Computed values

inward diffusive transport of nitrogen at the stepped (321)-oriented Mo surface, the most weakly bound atom of an adsorbed layer of 10.8 N atoms/nm² (6 per cell), with the others left on the surface, from its most stable site on the surface to that up to 2.15 Å deep
functional: BEEF-vdW + harmonic transition-state theory on rescaled rev-vdW-DF2 geometries and vibrations
remark: not checked against measurements; a whole plane shifted sideways, so it may depend on the slab's size
rate constant at 200 °C expressed as log₁₀(k/s⁻¹): -8.0
rate constant at 300 °C expressed as log₁₀(k/s⁻¹): -4.3
rate constant at 400 °C expressed as log₁₀(k/s⁻¹): -1.7

penetration of atomic fluorine into the silicon-terminated (021) surface of ZrSi$_{2}$, axes c < a < b, 1.6 F atoms/nm², from its most stable site up to 2.58 Å deep to that 2.58 to 5.16 Å deep
functional: RPBE + harmonic transition-state theory on rescaled rev-vdW-DF2 geometries and vibrations
remark: not checked against measurements; the saddle leads to a state with a displaced host atom
rate constant at 200 °C expressed as log₁₀(k/s⁻¹): 4.8
rate constant at 300 °C expressed as log₁₀(k/s⁻¹): 6.2
rate constant at 400 °C expressed as log₁₀(k/s⁻¹): 7.2

outward migration of hydrogen at the Si/Ti-terminated (210) surface of TiSi, axes b < c < a, the most weakly bound atom of an adsorbed layer of 10.3 H atoms/nm² (10 per cell), with the others left on the surface, from its most stable site 2.15 to 4.3 Å deep to that up to 2.15 Å deep, no tunneling
functional: r2SCAN+rVV10 + harmonic transition-state theory on rescaled rev-vdW-DF2 geometries and vibrations
remark: not checked against measurements; the saddle leads to a state with another adatom moved
rate constant at 200 °C expressed as log₁₀(k/s⁻¹): 4.6
rate constant at 300 °C expressed as log₁₀(k/s⁻¹): 6.1
rate constant at 400 °C expressed as log₁₀(k/s⁻¹): 7.1

inward diffusive transport of hydrogen at the stepped (211)-oriented Ir surface, the most weakly bound atom of an adsorbed layer of 15.1 H atoms/nm² (11 per cell), with the others left on the surface, from its most stable site on the surface to that up to 2.15 Å deep, no tunneling
functional: RPBE + harmonic transition-state theory on rescaled rev-vdW-DF2 geometries and vibrations
remark: not checked against measurements; a lower route may have been missed
rate constant at 200 °C expressed as log₁₀(k/s⁻¹): -0.5
rate constant at 300 °C expressed as log₁₀(k/s⁻¹): 1.8
rate constant at 400 °C expressed as log₁₀(k/s⁻¹): 3.5

penetration of atomic boron into the silicon-terminated (111) surface of NiSi$_{2}$, 2.0 B atoms/nm², from its most stable site up to 2.58 Å deep to that 2.58 to 5.16 Å deep
functional: BEEF-vdW + harmonic transition-state theory on rescaled rev-vdW-DF2 geometries and vibrations
remark: not checked against measurements; a host atom moved far off its site; metastable, as a structure with a displaced host atom lies lower; a lower minimum on the outer side makes the barrier from there higher; the saddle leads to a state with a displaced host atom
rate constant at 200 °C expressed as log₁₀(k/s⁻¹): 4.2
rate constant at 300 °C expressed as log₁₀(k/s⁻¹): 5.7
rate constant at 400 °C expressed as log₁₀(k/s⁻¹): 6.8

non-crystalline GeO$_{2}$, reaction Ge-O + CH3OH → Ge-OCH3 + H-O of one molecule with one Ge-O bond, at one 1.77 Å bond picked for a low transition state, with the attacked Ge bonded to 4 O, and the leaving O to 2 Ge at an angle of 124° to the bond
functional: transition-state theory on r2SCAN+rVV10
remark: not checked against measurements; a learned potential made the glass; other bonds change too; may be several orders of magnitude too high; includes the molecule's move from another atom, where it may react more easily; no tunnelling or back reaction
log10 of the first-order rate constant in s⁻¹ at 25 °C for a molecule adjacent to the bond: 1.2

B in-diffusion at the Mo/Si-terminated tetragonal MoSi$_{2}$(110) surface, 1.9 B atoms/nm², from its most stable site on the surface to that up to 2.15 Å deep
functional: BEEF-vdW + harmonic transition-state theory on rescaled rev-vdW-DF2 geometries and vibrations
remark: not checked against measurements; the highest saddle may be that of a move along the surface; the saddle leads to a state with a displaced host atom
rate constant at 200 °C expressed as log₁₀(k/s⁻¹): 10.3
rate constant at 300 °C expressed as log₁₀(k/s⁻¹): 10.8
rate constant at 400 °C expressed as log₁₀(k/s⁻¹): 11.1

outward diffusion of N at the Ru(10-11) surface, the most weakly bound atom of an adsorbed layer of 4.5 N atoms/nm² (3 per cell), with the others left on the surface, from its most stable site up to 2.15 Å deep to that on the surface
functional: BEEF-vdW + harmonic transition-state theory on rescaled rev-vdW-DF2 geometries and vibrations
remark: not checked against measurements; almost no barrier, so only a formal rate
rate constant at 200 °C expressed as log₁₀(k/s⁻¹): 13.0
rate constant at 300 °C expressed as log₁₀(k/s⁻¹): 13.0
rate constant at 400 °C expressed as log₁₀(k/s⁻¹): 12.9